DFT results

When a free-standing (112) film of 12 cation layers cut from tetragonal (P42/nmc) Hf0.5Zr0.5O2 (indexed on a 3.6 × 3.6 × 5.2 Å cell, Hf and Zr in alternate planes, bare) is calculated with PBEsol on r²SCAN+rVV10 geometries (remark: not checked against measurements; it may have no barrier to the lower form; only metastable), the γ$_{surf}$ (mean of both faces) is 1.58 J m⁻², the energy measured from that of the bulk P21/c monoclinic structure is 407.3 meV per cation and the absolute electrostatic potential energy difference between the vacuum regions on either side of the slab is 0.00 eV.
When a freestanding (111)-oriented monoclinic HfO$_2$ (P21/c) thin film with a thickness of 3 cation layers (with 4 adsorbed H$_2$O per face in a 49 Å² surface unit cell) is calculated with LDA on r²SCAN+rVV10 geometries (remark: the same calculation in r2SCAN+rVV10 missed its lab check), the γ$_{surf}$ (mean of both faces, relative to the crystal and free H2O at 0 K) is -0.54 J m⁻² and the mean H$_2$O uptake energy per molecule, relative to the adsorbate-free film (negative if downhill) is -1.640 eV.
When a freestanding (111)-oriented monoclinic ZrO$_2$ (P21/c) thin film with a thickness of 4 cation layers (nothing adsorbed on either face) is calculated with PBEsol on r²SCAN+rVV10 geometries (remark: not checked against measurements), the γ$_{surf}$ (mean of both faces) is 1.29 J m⁻², the energy measured from that of the bulk P21/c monoclinic structure is 496.2 meV per cation and the absolute electrostatic potential energy difference between the vacuum regions on either side of the slab is 0.00 eV.